First-principles data

a free-standing (0001) film of 6 cation layers cut from wurtzite (P63mc) GaN, 2×2 cell, with 2 × (Cl⁻ added on the positive face and H⁺ added on the negative face) per 35 Å² cell / PBEsol on r²SCAN+rVV10 geometries (remark: not checked against measurements; unsure, as the film's gap is nearly or fully closed in r2SCAN+rVV10; sensitive to the arrangement of H) / vacuum level at the polarization's positive face minus that at its negative face: -0.96 eV